Simulation summary

rev-vdW-DF2 gives the F-transfer step from adsorbed BF₂ to the Rh(211) surface, BF₂* → BF* + F* (remark: this method missed its lab check) an energy barrier for the surface reaction from the adsorbed initial state of 0.82 eV.

r2SCAN+rVV10//rev-vdW-DF2 predicts that the surface step cyclo[CH₂CH₂CH₂CH₂CH]* → cyclo[CH₂CH₂CH₂CHCH]* + H* on the Al-terminated θ-CuAl₂(001) surface (remark: the same calculation in rev-vdW-DF2 missed its lab check) has an energy barrier for the surface reaction from the adsorbed initial state of 1.07 eV.

RPBE//rev-vdW-DF2 predicts that the surface step SiCl₃F(ads) → SiCl₂F(ads) + Cl(ads) on CsCl-structured RuSi(110) with mixed Ru/Si termination (remark: DFT didn't follow the whole path; the reactant is unbound in this method, so this means little) has an energy barrier for the surface reaction from the adsorbed initial state of 1.07 eV.

r2SCAN+rVV10//rev-vdW-DF2 predicts that the dissociation of adsorbed COH to adsorbed CO and H on Sc/Si-terminated ScSi(010) (unit cell with c < a < b) (remark: the same calculation in rev-vdW-DF2 missed its lab check; the program warned about an electronic state) has an energy barrier for the surface reaction from the adsorbed initial state of 0.62 eV.

r2SCAN+rVV10//rev-vdW-DF2 predicts that the dissociation of SiH₂N(CH₃)₂* into SiHN(CH₃)₂* and H* on Si-terminated hexagonal MoSi₂(101̄1) (remark: the same calculation in rev-vdW-DF2 missed its lab check; the surface itself rearranges) has an energy barrier for the surface reaction from the adsorbed initial state of 0.06 eV.

RPBE//rev-vdW-DF2 predicts that the reaction SiBrCH3* → CH3* + SiBr* on Si-terminated TaSi2(10-12) (remark: a lower path, on which other bonds change too, may exist) has an energy barrier for the surface reaction from the adsorbed initial state of 1.39 eV.

RPBE//rev-vdW-DF2 gives the dissociation of adsorbed CH₂ into adsorbed CH and H on the Al/Ir-terminated IrAl(110) surface an energy barrier for the surface reaction from the adsorbed initial state of 0.70 eV.

optB88-vdW//rev-vdW-DF2 gives the reaction Co(CH3CH(CH3)NC(CH2)NCH(CH3)CH3)(iPr-amd)* → Co(iPr-amd)* + CH3CH(CH3)NC(CH2)NCH(CH3)CH3* on Si-terminated CoSi2(111) (iPr-amd: N,N'-diisopropylacetamidinate) (remark: the same calculation in rev-vdW-DF2 missed its lab check) an energy barrier for the surface reaction from the adsorbed initial state of 0.63 eV.